Simulation summary

When the (100) surface of In2Al3P5 (space group C2) (13.3 Å film) is calculated with DFT (PBEsol), the mean distance to the closest neighbouring atom is 2.398 angstrom, the geometric slab thickness excluding atomic radii is 12.40 angstrom and the shortest interatomic contact is 2.281 angstrom.
When a (110)-oriented CoPtNi3 surface (space group #107) (3.6 Å thick film) is calculated with DFT (PBEsol), the mean distance to the closest neighbouring atom is 2.352 angstrom, the geometric slab thickness excluding atomic radii is 1.936 angstrom and the shortest interatomic contact is 2.295 angstrom.